Compound  Space group  Case  Theory  Remark  Result
cubic Y2O3  Ia-3  Al on Y's site next to N on O's site, charge -1, on the Y site with 6 O at 2.25 to 2.33 Å, atom: Y with 5 O at 2.16 to 2.44 Å and 1 N at 2.38 Å, 2.4 Å from the defect  r²SCAN ΔSCF  such values missed their lab check, which had only other elements  ΔE$_B$(Y 3d) relative to the same site in the perfect lattice -0.75 eV; Y 3d core-level binding energy shift relative to the average over Y sites in the perfect crystal -0.77 eV; initial-state component of the yttrium 3d XPS chemical shift, referenced to the same crystallographic site in the defect-free host -0.60 eV; final-state term of the Y 3d CLS (referenced to the equivalent site in the defect-free bulk) -0.15 eV
monoclinic ZrO$_2$  P2$_1$/c, monoclinic  H interstitial adjacent to Y replacing Zr, charge 0, atom: Y with 7 O at 2.16 to 2.36 Å and 1 H at 2.73 Å, part of the defect  r²SCAN ΔSCF  such values missed their lab check, which had only other elements  Y 3d core-level binding energy shift relative to substitutional Y on the Zr site in charge state -1 0.37 eV; initial-state contribution to the Y 3d core-level shift relative to substitutional Y on the Zr site in charge state -1 0.35 eV; final-state contribution to the Y 3d core-level shift relative to Y on the Zr site in charge state -1 0.02 eV
HfZrO4  Pc  Y on Hf's site next to a vacancy of O, polar orthorhombic phase, Hf and Zr in alternate (001) planes, charge -1, on the O site with 2 Hf at 2.12 to 2.24 Å and 2 Zr at 2.15 to 2.26 Å, atom: Y with 7 O at 2.17 to 3.03 Å, part of the defect  HSE06 ΔSCF on r²SCAN geometries  such values missed their lab check, which had only other elements  Y 3d core-level binding energy shift relative to substitutional Y on the Hf site in charge state -1 -0.31 eV
baddeleyite-type HfO$_2$  -  O monovacancy adjacent to Y replacing Hf, charge +1, on the O site with 3 Hf at 2.04 to 2.14 Å, atom: Y with 6 O at 2.15 to 2.30 Å, part of the defect  HSE06 ΔSCF on r²SCAN geometries  such values missed their lab check, which had only other elements  Y 3d core-level binding energy shift relative to substitutional Y on the Hf site in charge state -1 0.96 eV
wurtzite AlN  P63mc  Y on Al's site next to a vacancy of Al, charge -3, atom: Y with 5 N at 2.08 to 2.48 Å, part of the defect  PBEsol ΔSCF on r²SCAN geometries  such values missed their lab check, which had only other elements  Y 3d core-level binding energy shift relative to substitutional Y on the Al site in charge state 0 -1.50 eV